Calculated properties

Q: What does DFT-PBEsol give for Bi4Ag4PbCa3 [Cm, No. 8]?
A: The ΔHf is -0.42 eV atom⁻¹.

Q: What does DFT-r2SCAN give for Pd-site Au in Bi2Pd4Sr [I4/mcm, No. 140] (with 12.5% gold)?
A: The N(E) within ~0.4 eV of EF is 0.473 states/eV per atom.

Q: What does DFT-r2SCAN give for Ta-site Na in WC-type TaN (sublattice concentration 1/18)?
A: The lattice parameter along the a axis is 2.947 Å, the lattice parameter c is 2.866 Å, the ⟨d⟩ from the doped site to its 6 NNs is 2.319 Å and the relative change in volume per atom is 0.112 %.

Q: What does DFT-PBEsol give for CoCu2Ca2O2S2 [I4/mmm, No. 139]?
A: The cell volume per atom is 13.7 Å3/atom.

Task: estimate the DFT-PBEsol result for the (100) surface of BaIrNiSi2 [I-4m2] (4.0 Å film).
Answer: work function φ 4.35 eV

Task: estimate the DFT-HSE06 result for neutral antisite Si on the Hf sublattice in HfSi2O6 [C2/c, No. 15] (supercell of 36 atoms).
Answer: calculated largest eigenvalue gap in the neighborhood of the Fermi level 6.927 eV and calculated gap between the highest occupied and lowest unoccupied levels 6.927 eV

Task: estimate the r2SCAN+rVV10 result for the (010) surface of TaNb2Mo3 [Cmmm] (6.9 Å film).
Answer: work function φ 4.83 eV

Q: What does r2SCAN+SOC give for the (11-20) surface plane of SnInAg [R3m, No. 160] (5.0 Å thick layer)?
A: The work function φ is 4.08 eV.

Q: What does r2SCAN+D3(BJ)-ATM give for Sn2CuSeS3 [R-3m, No. 166]?
A: The N(E) within ~0.4 eV of EF is 0.356 states/eV per atom.

Q: What does DFT-r2SCAN give for the (10-10) surface plane of GaPd2Sc [P6_3/mmc, No. 194] (3.7 Å thick layer)?
A: The work function φ is 3.90 eV.

Task: estimate the TPSS result for SnRu2Zr [Fm-3m, No. 225].
Answer: N(E) within ~0.4 eV of EF 0.212 states/eV per atom

Task: estimate the PET-OMAD-S (machine-learned potential) result for AgCu3Hf4Ge8 [I-42m, No. 121].
Answer: cell volume per atom 16.2 Å3/atom

Q: What does DFT-PBEsol give for the (111) surface plane of Ag2Pd6B [Fm-3m, No. 225] (13.9 Å thick layer)?
A: The N(E) within ~0.2 eV of EF is 0.541 states/eV per atom.

Task: estimate the DFT-r2SCAN result for Pd2SrGe2 [I4/mmm, No. 139].
Answer: N(E) within ~0.4 eV of EF 0.517 states/eV per atom

Q: What does DFT-PBEsol give for Ca substituting for Mg in MgIrNiGa [F-43m] (12.5% Ca)?
A: The N(E) within ~0.4 eV of EF is 0.403 states/eV per atom.

Task: estimate the PBEsol+DMFT result for Be substituting for Co in Fe2CoGe [F-43m] (1 in 8).
Answer: largest persistent d-electron local moment in the paramagnet 2.488 μ_B and maximum instantaneous local moment of a d shell 2.703 μ_B

Q: What does DFT-r2SCAN give for Ba2H2BrCl3 [Pm, No. 6]?
A: The calculated energy gap is 5.67 eV.

Q: What does DFT-r2SCAN give for the (10-10) surface plane of AlCu3Nb2 [P6_3/mmc, No. 194] (12.8 Å thick layer)?
A: The surface energy γ is 2.13 J m-2.

Task: estimate the r2SCAN-L result for Ni4ZnO8 [R-3m] (remark: not the ground state).
Answer: N(E) within ~0.4 eV of EF 0.402 states/eV per atom, spin polarisation in the vicinity of the Fermi level 18.74 % and largest single-site spin moment (m_max) 1.506 μ_B

Task: estimate the MACE-MPA-0 (machine-learned potential) result for Mg4Ba4SiGe3 [Pm, No. 6].
Answer: polycrystalline transverse sound velocity 2.042 km s⁻¹ and θD from elastic constants 220.9 K

Task: estimate the DFT-HSE06 result for SnZn3Y4 [R-3m, No. 166].
Answer: calculated energy gap 0.00 eV

Task: estimate the TM result for the (11-20) surface plane of WTaN [P3m1, No. 156] (7.6 Å thick layer).
Answer: work function φ 3.98 eV

Q: What does DFT-HSE06 give for the (10-10) surface of Y6MnSn2 [P-62m] (14.0 Å film)?
A: The N(E) within ~0.2 eV of EF is 0.493 states/eV per atom, the spin polarisation in the vicinity of the Fermi level is -73.36 % and the largest single-site spin moment (m_max) is 4.370 μ_B.

Q: What does r2SCAN+SOC give for Sn-site Sb in SnGe11 [R3, No. 146] (sublattice concentration 1/4) (remark: doubtful: it includes the strain energy of another functional's geometry)?
A: The substitution energy E_sub is 0.61 eV.

Q: What does SCAN give for an isolated sheet of ordered In0.75Ga0.25Se (remark: doubtful)?
A: The electron affinity is 4.40 eV.

Q: What does r2SCAN+rVV10 give for Al4SrO7 [C2/c, No. 15]?
A: The calculated largest eigenvalue gap in the neighborhood of the Fermi level is 4.418 eV and the calculated gap between the highest occupied and lowest unoccupied levels is 4.418 eV.
Experimentally, Al4SrO7 (C2/c) has an optical gap of 5.11 eV (powder, doped with 15% Dy3+, combustion synthesis, UV absorption).

Q: What does MS-B86bl give for Ga3Al3Zn2Fe [P-62m, No. 189]?
A: The N(E) within ~0.4 eV of EF is 0.440 states/eV per atom.

Task: estimate the GAM result for Pb-site Fe in rutile PbO2 (sublattice concentration 1/8).
Answer: total spin moment ms of the cell 4.004 μ_B and largest single-site spin moment (m_max) 3.410 μ_B

Q: What does DFT-PBEsol give for the (110) surface plane of Ni8PtCo4 [C2/m, No. 12] (9.6 Å thick layer)?
A: The work function φ is 4.66 eV.

Task: estimate the r2SCAN+rVV10 result for P substituting for O (5-fold site) in Ca2ZrO4 [Pbam] (1 in 16) (remark: doubtful: it includes the strain energy of another functional's geometry).
Answer: substitution energy E_sub 8.11 eV

Q: What does r2SCAN+SOC give for the (001) surface plane of Ga6Ir4Y [I-42m, No. 121] (9.2 Å thick layer)?
A: The work function φ is 4.69 eV.

Q: What does DFT-HSE06 give for the (101) surface plane of In2FeS4 [I-42m, No. 121] (14.8 Å thick layer)?
A: The ionisation energy is 6.30 eV.